Simulation summary

r2SCAN+rVV10 gives the etch step (*O)SiF3 + HF(g) + NH3(g) → *OH + NH3(g) + SiF4(g) (HF breaking the last Si-O back bond, with NH3 as the proton's relay; once the site has reacted with 1 HF) on amorphous SiO2 with 4.1 OH per nm² (at a site where one Si atom starts bonded to F at 1.56, F at 1.57, F at 1.57, O at 1.59 Å, 1.45 nm² cell) (remark: one patch of a glass that a learned potential made; one site of one small amorphous model; the saddle covers only a later part of the step; the surface is metastable, as it has a lower form) a Bader charge of the reacting O at the TS of -1.52 e, a Bader charge of the reacting Si at the TS of 3.40 e, a Bader charge of the reacting F at the TS of -0.86 e and a Bader charge of the reacting N at the TS of -1.12 e.